Calculated properties

Formula & Theory & Barrier height for holes going from LaOF to Ga$_2$O$_3$ [eV] & Barrier height for electrons going from Ga$_2$O$_3$ to LaOF [eV] \\
\hline
tetragonal LaOF(100)/monoclinic Ga$_2$O$_3$(100) interface, coincidence cell 2 & r²SCAN+rVV10 with HSE06 band edges & 0.688 & 2.91 \\